DFT results

Formula & Space group & Functional & Remark & Formation energy [eV per atom] & expt. \\
\hline
MgIrLi$_{2}$ & I4/mmm, no. 139 & DFT (r2SCAN) & - & -0.1 & - \\
TiSnSe2Te2 & P2/m & DFT-LDA & - & -0.5 & - \\
CsCu$_{2}$P & I4$_{1}$/amd, no. 141 & hybrid DFT (HSE06) & doubtful: it includes the strain energy of another functional's geometry & -0.3 & - \\
Co3Ir3Al5Ge & Cmm2 & rSCAN & doubtful: it includes the strain energy of another functional's geometry & -0.7 & - \\
YAu$_{2}$InAl & P4/nmm, no. 129 & SevenNet-l3i5 (machine-learned potential) & - & -0.6 & - \\
C7H5NTe5 & P-1 & rVV10 & - & 0.3 & - \\
Sr$_{2}$Li$_{2}$TiSe$_{5}$ & C2/m, no. 12 & SevenNet-l3i5 (machine-learned potential) & - & -1.5 & - \\
FeB-type HfSi & Pnma & r²SCAN-L & doubtful: it includes the strain energy of another functional's geometry & -0.7 & formation enthalpy = -34 kcal/mol (298 K, listed as formation energy) \\